formula; functional; conduction-band offset (GaSb0.125P0.875 minus GaAs) [eV]; valence-band offset (GaAs minus GaSb0.125P0.875) [eV]; theoretical Eg(GaAs) [eV]; theoretical Eg(GaP0.875Sb0.125) [eV]
interface of gallium arsenide with GaSb0.125P0.875, coherently strained to (001)-oriented GaAs; HSE06+SOC; 0.139; 0.059; 1.304; 1.502